According to CCSD(T)//PBE0-D3(BJ), the gas-phase reaction SeMe(SiMe3) → SeMe + SiMe3 has a BDE_298 of 332.5 kJ/mol. At the r2SCAN-D4//PBE0-D3(BJ) level, the gas-phase reaction VCl3(hmds) → VCl3 + hmds (hmds: bis(trimethylsilyl)amido) (remark: not checked against measurements) shows a BDE_298 of 323.5 kJ/mol. According to ωB97M-V//PBE0-D3(BJ), the gas-phase reaction ScCl2(NH2) → ScCl2 + NH2 (remark: not checked against measurements) has a BDE_298 of 419.2 kJ/mol, a reaction Gibbs energy, ΔrG, at T = 298 K and p = 1 bar of 374 kJ/mol, a reaction Gibbs energy, ΔrG, at T = 500 K and p = 1 bar of 342 kJ/mol and a reaction Gibbs energy, ΔrG, at T = 700 K and p = 1 bar of 312 kJ/mol. According to ωB97M-V//PBE0-D3(BJ), the gas-phase reaction Sr(OH)2 → Sr(OH) + OH (remark: not checked against measurements) has a BDE_298 of 441.2 kJ/mol, a reaction Gibbs energy, ΔrG, at T = 298 K and p = 1 bar of 402 kJ/mol, a reaction Gibbs energy, ΔrG, at T = 500 K and p = 1 bar of 374 kJ/mol and a reaction Gibbs energy, ΔrG, at T = 700 K and p = 1 bar of 347 kJ/mol. At the ωB97M(2)//PBE0-D3(BJ) level, the gas-phase reaction IrCp(C2H4)2 → Ir(C2H4)2 + Cp (remark: not checked against measurements; far from the other functionals) shows a BDE_298 of 399.8 kJ/mol. At the CCSD(T)//PBE0-D3(BJ) level, the gas-phase reaction SbCl3(PMe3) → SbCl3 + PMe3 (remark: not checked against measurements) shows a BDE_298 of 52.6 kJ/mol. At the ωB97M(2)//PBE0-D3(BJ) level, the gas-phase reaction CoCl2(PMe3) → CoCl2 + PMe3 (remark: this method missed its lab check; a ground state's spin is unsure) shows a BDE_298 of 125.2 kJ/mol. At the ωB97M(2)//PBE0-D3(BJ) level, the gas-phase reaction Cu(hfac)2(PMe3) → Cu(hfac)2 + PMe3 (hfac: hexafluoroacetylacetonato) (remark: this method missed its lab check) shows a BDE_298 of 91.8 kJ/mol. At the PBE0-D3(BJ) level, the gas-phase reaction Zr(CF3)(NMe2)3 → Zr(CF3)(NMe2)2 + NMe2 (remark: not checked against measurements; a species has a lower, rearranged form) shows a BDE_298 of 369.1 kJ/mol and a ΔS of reaction at T = 298 K and p = 1 bar of 202 J/(mol K). According to ωB97M-V//PBE0-D3(BJ), the gas-phase reaction NbHF4 → NbF4 + H (remark: not checked against measurements) has a BDE_298 of 227.3 kJ/mol, a reaction Gibbs energy, ΔrG, at T = 298 K and p = 1 bar of 192 kJ/mol, a reaction Gibbs energy, ΔrG, at T = 500 K and p = 1 bar of 168 kJ/mol and a reaction Gibbs energy, ΔrG, at T = 700 K and p = 1 bar of 143 kJ/mol. At the r2SCAN-D4//PBE0-D3(BJ) level, the gas-phase reaction Al(MeCp)3 → Al(MeCp)2 + MeCp (remark: not checked against measurements) shows a BDE_298 of 248.1 kJ/mol. According to CCSD(T)//PBE0-D3(BJ), the gas-phase reaction SiF4(NH3) → SiF4 + NH3 (remark: not checked against measurements) has a BDE_298 of 27.1 kJ/mol.